Simulation summary

Q: What does HSEsol give for the (10-10) facet of Au3Ni2PdSn6 in P-3m1 (7.1 Å film) (remark: doubtful: it includes the strain energy of another functional's geometry)?
A: The γ_surf is 1.02 J/m2.

Task: estimate the DFT-PBEsol result for the (001) surface of ScCu2Si in Cmcm (12.6 Å film).
Answer: γ_surf 1.95 J/m2

Task: estimate the r²SCAN+rVV10 result for the (11-20) facet of I6MnSbTl in P312 (3.8 Å film) (remark: doubtful: it includes the strain energy of another functional's geometry).
Answer: γ_surf 0.20 J/m2

Task: estimate the DFT-r2SCAN result for the (010) facet of Ag2Se3Si in P21/c (10.3 Å film).
Answer: γ_surf 0.27 J/m2

Q: What does DFT-r2SCAN give for the (100) facet of NpPd2Si2 in I4/mmm (6.0 Å film) (remark: not the ground state)?
A: The γ_surf is 1.52 J/m2.

Task: estimate the MACE-MPA-0 (machine-learned potential) result for the (010) facet of AlGaNSb in Cc (3.7 Å film).
Answer: γ_surf 0.23 J/m2

Q: What does BEEF-vdW give for the (110) facet of CuIr2Sc3 in P4/mmm (4.4 Å film) (remark: doubtful: it includes the strain energy of another functional's geometry)?
A: The γ_surf is 1.42 J/m2.

Q: What does DFT-PBEsol give for the (110) surface of Nb3In in P4/mmm (7.2 Å film)?
A: The γ_surf is 2.01 J/m2.

Task: estimate the DFT-r2SCAN result for the (100) surface of MgLaZnIn2 in I-4m2 (9.0 Å film).
Answer: γ_surf 1.01 J/m2

Task: estimate the TM result for the (001) facet of CoGa2Ti in Cmcm (6.2 Å film) (remark: doubtful: it includes the strain energy of another functional's geometry).
Answer: γ_surf 2.29 J/m2

Task: estimate the optB88-vdW result for the (100) facet of Au6CaLa5 in Immm (7.9 Å film) (remark: doubtful: it includes the strain energy of another functional's geometry).
Answer: γ_surf 1.04 J/m2

Q: What does DFT-r2SCAN give for the (100) facet of CaFe2PSi in I4mm (3.9 Å film) (remark: doubtful: it includes the strain energy of another functional's geometry)?
A: The γ_surf is 1.48 J/m2.

Task: estimate the vdW-DF3-opt2 result for the (010) facet of NbSnTi2 in Cmcm (9.6 Å film) (remark: doubtful: it includes the strain energy of another functional's geometry).
Answer: γ_surf 1.84 J/m2

Task: estimate the DFT-PBEsol result for the (110) facet of H6LiNa2Rh in Fm-3m (5.1 Å film).
Answer: γ_surf 0.54 J/m2

Task: estimate the r²SCAN+rVV10 result for the (11-20) facet of Br2HK in P63/mmc (7.7 Å film).
Answer: γ_surf 0.16 J/m2

Task: estimate the SevenNet-l3i5 (machine-learned potential) result for the (11-20) surface of InGa2BAs4 in R3m (9.8 Å film).
Answer: γ_surf 0.19 J/m2

Q: What does DFT (LDA) give for the (110) facet of ordered In0.6Ga0.4Te in I4/mmm (6.1 Å film) (remark: doubtful: it includes the strain energy of another functional's geometry)?
A: The γ_surf is 0.26 J/m2.

Task: estimate the DFT (LDA) result for the (100) facet of Ba2CaS3 in Immm (8.6 Å film) (remark: doubtful: it includes the strain energy of another functional's geometry).
Answer: γ_surf 0.91 J/m2

Task: estimate the PET-OMat-S (machine-learned potential) result for the (100) facet of ordered In0.75Ga0.25P in I-42m (5.8 Å film).
Answer: γ_surf 0.74 J/m2

Task: estimate the DFT-r2SCAN result for the (100) facet of GaHf2In4 in P4/mbm (10.0 Å film).
Answer: γ_surf 1.36 J/m2

Q: What does DFT (LDA) give for the (010) facet of AgCu5 in Cmmm (5.5 Å film) (remark: doubtful: it includes the strain energy of another functional's geometry)?
A: The γ_surf is 2.41 J/m2.

Q: What does DFT-PBEsol give for the (010) facet of Ga3InN2Sb2 in Cm (5.7 Å film)?
A: The γ_surf is 0.51 J/m2.

Q: What does r²SCAN+SOC give for the (110) facet of Mo5V4 in I4/mmm (12.9 Å film)?
A: The γ_surf is 2.85 J/m2.

Q: What does optB88-vdW give for the (010) surface of W2Si3Ge in Amm2 (6.9 Å film) (remark: doubtful: it includes the strain energy of another functional's geometry)?
A: The γ_surf is 2.11 J/m2.